Simulation summary

| Compound | Case | Functional | Remark | Result |
|---|---|---|---|---|
| amorphous InGaZnO_x (In/Ga/Zn molar ratio 2/1/2) | Zn atom (neighbours O at 1.93, 1.95 and 1.97 Å; H at 1.71 Å; nearest metal Zn at 2.77 Å; 1.71 Å from the defect) at interstitial H (charge -1; as H on metal; nearest metals Zn at 1.7 Å, Zn at 1.7 Å, In at 2.7 Å, In at 3.2 Å and Zn at 3.4 Å) | LAK ΔSCF on r²SCAN geometries | not checked against measurements; a learned potential made the glass; usually not the lowest form at this charge; without the cell's charged background, about 0.2 eV higher per unit of positive charge | Zn 2p core-level shift (CLS) from the mean Zn binding energy in the pristine film -0.81 eV |
| 4H-SiC | Si interstitial, 4H polytype, charge -1, spin 1/2, about C1 symmetry, nucleus: Si with 4 C at 1.83 to 1.90 Å, 2.76 Å from the atom with the most spin | DD-PBE0 on HSE06 geometries | this charge is never the stable one | Voronoi spin population of the atom 0.014 electrons |
| the gas-phase dissociative ionization e⁻ + HfCp2Br2 → HfCp2Br⁺ + Br + 2 e⁻ | - | ωB97M-V//ωB97X-D3(BJ) | not checked against measurements | thermochemical onset at 0 K 9.80 eV |
| interstitial H in amorphous InGaZnO4 (cooled at 3 K/ps) | mean over 4 sites with 2 Zn around the site, Fermi level at the conduction band minimum, against ½H2 | HSE | a learned potential made the glass; not checked against measurements | defect formation energy ΔE_f(q = -1) with q = -1 limited to hydride geometries 1.21 eV |
| reaction SiCl2(NCO)(g) → SiCl2(g) + NCO(g) | - | ωB97M-V//ωB97X-D3(BJ) | not checked against measurements | bond strength (BDE, 0 K) 2.98 eV |
| cleavage of CH2C(CH2)N* into CH2CN* and CH2* on δ-Ni2Si(100) terminated by Ni (axis convention b < a < c) | - | rev-vdW-DF2 | this method missed its lab check | activation energy from the adsorbed reactant 1.36 eV |
| amorphous In-Ga-Zn oxide (In:Ga:Zn = 5:1:6) | O atom (bonded to 1 In, 1 Ga and 1 Zn; 3.85 Å from the defect) at an O vacancy holding two H (charge 0; as two H on metals; the missing O was bonded to 2 In and 1 Ga; nearest metals Ga at 1.8 Å, In at 2.1 Å, Zn at 3.0 Å, In at 3.2 Å and Zn at 3.4 Å) | r²SCAN | not checked against measurements; a learned potential made the glass; includes a lasting rearrangement of the glass; with the core hole its sign may differ | initial-state O 1s core-level binding energy shift relative to the O average in the defect-free film -0.41 eV; initial-state oxygen 1s core-electron binding energy minus that of the same atom without the defect -0.33 eV |
| gas-phase reaction SiCl3(NiPr2) → SiCl3(NHiPr) + propene | - | CCSD(T)//PBE0-D3(BJ) | not checked against measurements | heat of reaction at 298 K (ΔH, negative if exothermic) 58.0 kJ mol⁻¹ |
| the reaction cyclo[CH2CH2CH2CH2CH2CH2CH2CH2]* → cyclo[CH2CH2CH2CH2CH2CH2CH2CH]* + H* on Si-terminated IrSi(011) (axes b < a < c) | - | optB88-vdW//rev-vdW-DF2 | not checked against measurements | ΔE_r (each adsorbed species calculated separately) -0.25 eV |
| gas-phase reaction e + GeCl2(OH)2 → GeCl(OH)2 + Cl⁺ + 2e | - | PBE0-D3(BJ)//ωB97X-D3(BJ) | not checked against measurements | thermochemical onset at 0 K 16.89 eV |
| amorphous In-Ga-Zn oxide (In:Ga:Zn = 1:1:2) | O atom (of a hydroxyl; neighbours In at 2.17 Å (which has 5 O), Zn at 2.26 Å (6 O), In at 2.27 Å (5 O); H at 0.971 Å; 0.97 Å from the defect) at interstitial H (charge +1; as a hydroxyl; nearest metals In at 2.5 Å, In at 2.6 Å, Zn at 2.7 Å, In at 2.8 Å and Zn at 2.8 Å) | HSE06 ΔSCF on r²SCAN geometries | a learned potential made the glass; without the cell's charged background, about 0.2 eV higher per unit of positive charge | O 1s core-level shift (CLS) from the mean O binding energy in the pristine film 1.36 eV |
| gas-phase electron-impact dissociative ionization e + CH2FCH2F → CH2F⁺ + CH2F + 2e | parent molecule: 1,2-difluoroethane | ωB97M-V//ωB97X-D3(BJ) | - | thermochemical onset at 0 K 12.88 eV |
| Zr(NMe2)4 adsorbed on bare monoclinic HfO2(-111) | molecularly adsorbed at 0.76 per nm² | r²SCAN+rVV10 | - | minimum Zr-O distance between adsorbate Zr and surface O 2.18 Å; minimum N-Hf distance between adsorbate N and surface Hf 2.28 Å; largest change in Zr-N bond length on adsorption 0.253 Å; largest change in C-N bond length on adsorption 0.031 Å; largest change in C-H bond length on adsorption 0.014 Å |
| surface dissociation step CH3CH(CH3)NCCH3* + * → CH3CH(CH3)NCCH2* + H* on Al/Ni-terminated NiAl(110) | - | harmonic transition-state theory on RPBE//rev-vdW-DF2 | - | log10(k_f/s⁻¹) at 200 °C -2.5; log10(k_f/s⁻¹) at 300 °C 0.0; log10(k_f/s⁻¹) at 400 °C 1.8; log10 of the site-normalized backward rate constant in s⁻¹ at unit coverages, 300 °C 5.3 |
| amorphous Ga2O3 (a-Ga2O3) | O atom (neighbours Ga at 1.92 Å (which has 5 O), Ga at 1.96 Å (3 O), Ga at 2.03 Å (5 O), Ga at 2.10 Å (5 O); 3.53 Å from the defect) at an O vacancy (charge 0; the missing O was bonded to 3 Ga; nearest metals Ga at 1.2 Å, Ga at 1.9 Å, Ga at 2.5 Å, Ga at 3.3 Å and Ga at 3.4 Å), 1 eV line broadening, absolute energy scale set by the measured peak of ZnO | LAK with a full core hole on r²SCAN geometries | such values missed their lab check; a learned potential made the glass; includes a lasting rearrangement of the glass | O K-edge XANES peak energy (peak 5 of 6) 545.3 eV; O K-edge XANES peak energy (peak 6 of 6) 547.1 eV |
| amorphous Ga-Zn oxide (Ga:Zn = 1:1) | Ga atom (neighbours O at 1.81, 1.83, 1.85 and 1.92 Å; nearest metal Zn at 2.78 Å; 3.01 Å from the defect) at interstitial H (charge 0; as H on metal; nearest metals Zn at 1.7 Å, Zn at 2.0 Å, Ga at 3.0 Å, Ga at 3.1 Å and Ga at 3.1 Å) | LAK on r²SCAN geometries | a learned potential made the glass; this form is never the stable one in HSE06 | local s spin magnetization inside the PAW sphere -0.002 electrons; p component of the local spin magnetization in the PAW sphere -0.002 electrons; d component of the site-projected spin magnetisation (PAW sphere) 0.002 electrons |